Simulation summary

formula	symmetry	system	experiment	theory	remark	result
Cd3ZnS2Te2	R3m	+0.5% biaxial strain in the (0001) plane	-	PET-MAD-S 1.6 (machine-learned potential)	-	volume 28.6 Å^3/atom
ordered CaPtSi0.75Ge0.25	R3	-	-	MACE-MPA-0 (machine-learned potential)	-	formation energy from the elements -0.95 eV per atom
wurtzite beryllium telluride	-	-	BeTe (F-43m): density 5.09 g/cm³	DFT (PBEsol)	-	crystallographic density Dx 5.136 g/cm^3; mean NN distance 2.427 Å; cell parameter a 3.953 Å; cell length c 6.528 Å; ⟨dNN⟩ (Be site, 4-fold coordination) 2.430 Å
PbSi4	Imm2	-	-	DFT (LDA)	-	electronic DOS in a window of about ±0.2 eV centered on the Fermi energy 0.073 states/eV per atom
ordered Hf0.5Ti1.5Sn	P-3m1	P-3m1 ordering, 57% unlike pairs	-	DFT (r2SCAN)	-	volume 18.9 Å^3/atom
ordered MoS0.5Se1.5	Pmm2	-	-	rev-vdW-DF2	-	volume 19.9 Å^3/atom
cubic double perovskite ScPb2TaO6	-	-	-	MACE-MPA-0 (machine-learned potential)	-	formation energy from the elements -2.51 eV per atom
Mg2GeSe4	Fd-3m	-	Mg2GeSe4 (orthorhombic, Pnma): band gap 2.02 eV (single crystal)	hybrid DFT (HSE06)	-	calculated energy gap 0.19 eV
LaMnTiSn2	I-4m2	-	-	DFT (LDA)	doubtful	C44 -48.25 GPa; maximum local spin moment 2.604 Bohr magnetons; MAE per atom (> 0 for easy axis) 0.075 meV per atom; Ku 0.552 MJ/m³; mL (most magnetic element) 0.041 Bohr magnetons
Ag2SiS3	P21/c	-	-	DFT (r2SCAN)	-	me* 0.27 m₀
monoclinic CaGe2O5	-	[100]–[010] shear strain: +3.6%	-	hybrid DFT (HSE06)	-	mean NN distance 1.835 Å; d_min(Ca–first shell) 2.287 Å; longest Ca bond length in the first coordination shell 2.530 Å
SrCuGa	P63/mmc	-	-	DFT (r2SCAN)	-	bulk elastic modulus 46 GPa